Simulation summary

fluorine adatom on hafnium (0001)
functional: DFT-PBEsol
distance to the closest Hf atom at the energetically most favorable site: 2.23 Å
perpendicular height over the clean surface's highest atom, in the most favorable site: 1.25 Å
size of the adatom's Hirshfeld spin moment at its lowest-energy binding site: 0.00 μB
relative energy of the hcp site with respect to the fcc site: 0.280 eV